[PET-OMat-S (machine-learned potential)] ZrPtGe in F-43m: formation energy from the elements = -1.01 eV atom⁻¹
[r²SCAN] Cu2InAlS4 in P-3m1: formation energy from the elements = -0.66 eV atom⁻¹
[PBEsol] In4PAs2Sb in Cm, #8: formation energy from the elements = -0.14 eV atom⁻¹
[PBE+D3(BJ)] NbW2MoS8 in Pmm2, #25: formation energy from the elements = -1.02 eV atom⁻¹